Calculated properties

Formula; Space group; System; Functional; Remark; Result; measured
Sb4AsPTeS3; Cm; -; MS-B86bl; doubtful: it includes the strain energy of another functional's geometry; energy of mixing from Sb4As2TeS3 and Sb4P2TeS3 in the Cm structure 5.663 meV/atom; -
SiO2; P6322; -; r²SCAN; -; "calculated widest gap near the Fermi level 6.164 eV; calculated gap between filled and empty levels 6.164 eV"; SiO2 (phase not stated): band gap 9.0 eV (indirect)
Mg3Y3Au2Cu; P-62m; (10-10)-oriented surface, 19.6 Å thick; r²SCAN; -; "mean distance to the nearest neighbour 2.847 Å; distance between the film's outermost nuclei 18.16 Å; shortest distance between two atoms 2.677 Å"; -
YAgAl; P-6m2; (11-20)-oriented surface, 6.9 Å thick; r²SCAN; doubtful: the cells may differ in a second way, such as a distortion that only some of them made, so their differences needn't come from the stated change; density of states within about 0.2 eV of the Fermi level 0.740 states/eV per atom; -
PtAl3InGa; I212121; -; r²SCAN; -; "density 6.725 g/cm³; mean distance to the nearest neighbour 2.583 Å; lattice constant a 6.068 Å; lattice constant b 6.072 Å; lattice constant c 12.35 Å; mean distance from Al to its 10 nearest neighbours 2.884 Å"; -
Fr2Se; -; thin film exposing the (110) face, roughly 15 angstroms thick; HSE12; -; ionization potential 3.64 eV; -
Pt3In7; Im-3m; Cu_In (4-fold site), site fraction 1/28; HSEsol; -; density of states within about 0.4 eV of the Fermi level 0.225 states/eV per atom; -
Mn2FeC6N6; P-31m; neutral N_C, 30 atoms per supercell; r²SCAN; -; "net spin moment of the cell 1 μB; largest spin moment on one atom 4.432 μB"; -
ordered In0.25Ga0.75Se0.75S0.25; Pm; freestanding sheet, 2 monolayers; PET-OMat-S+D3(BJ) (machine-learned potential); -; cleavage energy 0.32 J/m2; -
CuBC4N4; P-43m; Ir substituting for Cu, 1 in 4; HSE; -; substitution energy 1.83 eV; -
wurtzite CdTe; P63mc; (10-10)-oriented surface, 7.9 Å thick; PET-OMat-S (machine-learned potential); -; surface energy 0.17 J/m2; -
ZrRuNiIn; F-43m; Hf_Zr, site fraction 1/8; optB88-vdW; -; density of states within about 0.4 eV of the Fermi level 0.671 states/eV per atom; -
Mg3V2O8; Cmce; Ge_Mg (site 1 of 2), site fraction 1/6; HISS; doubtful; calculated widest gap near the Fermi level 3.070 eV; undoped Mg3V2O8 (Cmce): optical gap 3.85 eV (fundamental absorption boundary, optical absorption)
CoCuAl4; P3m1; neutral Al vacancy (next to 12 Al), 24-atom cell; r²SCAN; -; "mean outward shift of the defect site's first shell of neighbours -0.021 Å; largest shift of a host atom 0.056 Å"; -
Ti2Al3; I4/mmm; -; GGA-PBEsol; -; "density of states within about 0.2 eV of the Fermi level 0.839 states/eV per atom; shear modulus (Hill average) 25.62 GPa; Young's modulus (Hill average) 70.79 GPa; elastic constant C11 183.0 GPa; elastic constant C12 57.64 GPa; elastic constant C13 57.41 GPa"; -
TiVN; P21/c; -; DFT-LDA; -; density of states within about 0.4 eV of the Fermi level 0.631 states/eV per atom; -
BaPd4SnP2; P4/mmm; neutral Vac_P, 32 atoms per supercell; GGA-PBEsol; -; density of states within about 0.4 eV of the Fermi level 0.543 states/eV per atom; -
cubic CsYbBr3; Pm-3m; I_Br, site fraction 1/24; HSE; -; substitution energy 0.66 eV; -
CsSnF3; Pnma; neutral Vac_F (site 2 of 3), relative to the pure elements, supercell of 40 atoms; HSE; doubtful: it includes the strain energy of another functional's geometry; formation energy 5.01 eV; -
Hg3Zn4S7; I-4m2; neutral Hg_Zn (site 2 of 2), 28 atoms per supercell; r²SCAN; -; "calculated widest gap near the Fermi level 0.960 eV; calculated gap between filled and empty levels 0.960 eV"; -
Cd4Pt4Si3Ge; Pm; -; OFR2; doubtful: it includes the strain energy of another functional's geometry; formation energy -0.37 eV/atom; -
HfTi2In; P4/mmm; -; r²SCAN; -; volume 19.1 Å³/atom; -
AgBC4N4; P-43m; -; r²SCAN; -; median energy of the optical transitions 8.193 eV; -
BeCd3Te4; I-42m; (100)-oriented surface, 15.7 Å thick; r²SCAN+SOC; doubtful: it includes the strain energy of another functional's geometry; surface energy 0.73 J/m2; -